DFT results

[r2SCAN+rVV10] Si(111), with one H on each top Si atom, C atom (in C2H2F3O2; bonded to 3 F and C) of reacted CF3COOH (turned into C2H2F3O2 (with H from the slab, on Si)), coverage 0.87 per nm² (remark: other products may be lower): r(C-F) = 1.34 Å, d_C-C = 1.53 Å, perpendicular height above the outermost heavy atom of the adsorbate-free substrate = 3.8 Å
[r2SCAN+rVV10] (1̄11)-oriented monoclinic HfO₂ with a hydroxylated surface holding 2.3 terminal OH, 2.3 bridged OH and 2.3 H₂O per square nanometre, C atom (in C4F5; bonded to 2 F and C) of reacted hexafluorobutadiene (split into F (on Hf) and C4F5 (on O)), surface concentration Γ = 0.76 nm⁻² (remark: other products may be lower): r(C-F) = 1.31 Å, d_C-C = 1.33 Å, perpendicular height above the outermost heavy atom of the adsorbate-free substrate = 4.0 Å